* trigonal Hg9Al2Ge4F24 (P-3, no. 147): r²SCAN+D4 photon-energy span of the optically clear window above the lowest-lying plasmon mode 3.00 eV, light transmittance τ_v of a layer of thickness 10 nm under daylight illumination 84 %, hyperbolic bandwidth 2.37 eV, chroma C* 4, L* value 83, CIELAB a* 0.00
* tetragonal CaLaO2 (I41/amd, no. 141): r²SCAN photon-energy span of the optically clear window above the lowest-lying plasmon mode 0.21 eV, hyperbolic bandwidth 0.00 eV, chroma C* 74, L* value 74, CIELAB a* 24, CIELAB yellow-blue coordinate b* 70
* orthorhombic Si3C4 (Pbam, no. 55): r²SCAN+rVV10 photon-energy span of the optically clear window above the lowest-lying plasmon mode 3.68 eV, hyperbolic bandwidth 0.95 eV, chroma C* 3, L* value 49, CIELAB a* -1, CIELAB yellow-blue coordinate b* -3
* tetragonal Ca3In4O8 (I4/mmm, no. 139): r²SCAN photon-energy span of the optically clear window above the lowest-lying plasmon mode 1.77 eV, hyperbolic bandwidth 0.00 eV, chroma C* 65, L* value 35, CIELAB a* 63, CIELAB yellow-blue coordinate b* 17
* rhombohedral Ca3Sc2S5 (R-3m, no. 166): r²SCAN photon-energy span of the optically clear window above the lowest-lying plasmon mode 0.00 eV, hyperbolic bandwidth 0.70 eV, chroma C* 31, L* value 46, CIELAB a* 25, CIELAB yellow-blue coordinate b* 18
* trigonal Al6N5 (P3m1, no. 156): r²SCAN photon-energy span of the optically clear window above the lowest-lying plasmon mode 0.00 eV, hyperbolic bandwidth 0.65 eV, chroma C* 40, L* value 65, CIELAB a* 6, CIELAB yellow-blue coordinate b* 39
* rhombohedral CaYHf2N4 (R-3m, no. 166): r²SCAN photon-energy span of the optically clear window above the lowest-lying plasmon mode 0.97 eV, hyperbolic bandwidth 0.09 eV, chroma C* 31, L* value 37, CIELAB a* 19, CIELAB yellow-blue coordinate b* -24
* tetragonal SrCuPF (P4/nmm, no. 129): r²SCAN+rVV10 photon-energy span of the optically clear window above the lowest-lying plasmon mode 0.37 eV, hyperbolic bandwidth 1.38 eV, chroma C* 13, L* value 49, CIELAB a* -11, CIELAB yellow-blue coordinate b* -6
* LaMg2N2 (P-3m1): r²SCAN photon-energy span of the optically clear window above the lowest-lying plasmon mode 0.00 eV, hyperbolic bandwidth 1.43 eV, chroma C* 13, L* value 48, CIELAB a* 8, CIELAB yellow-blue coordinate b* -11
* rhombohedral Y3N2F2 (R-3m, no. 166): r²SCAN+D4 photon-energy span of the optically clear window above the lowest-lying plasmon mode 1.20 eV, hyperbolic bandwidth 0.83 eV, chroma C* 56, L* value 39, CIELAB a* 55, CIELAB yellow-blue coordinate b* 4
* cubic AlHf4Se4S4 (F-43m, no. 216): r²SCAN+rVV10 photon-energy span of the optically clear window above the lowest-lying plasmon mode 0.00 eV, hyperbolic bandwidth 0.00 eV, chroma C* 9, L* value 55, CIELAB a* 0.00, CIELAB yellow-blue coordinate b* -9
* trigonal BaY2Te3 (P-3m1, no. 164): r²SCAN photon-energy span of the optically clear window above the lowest-lying plasmon mode 0.00 eV, hyperbolic bandwidth 0.10 eV, chroma C* 23, L* value 37, CIELAB a* 15, CIELAB yellow-blue coordinate b* -17